Computed values

| compound | symmetry | functional | ΔE from this crystal to the lowest-energy alternative found by structure search (both optimized with a machine-learned interatomic potential) [meV atom⁻¹] |
|---|---|---|---|
| potassium platinum boride K₂Pt₂B | Fd3̄m, No. 227 | a learned potential | -373 |
| NaLi₅Sn₂ intermetallic | R3̄m, No. 166 | a learned potential | 1 |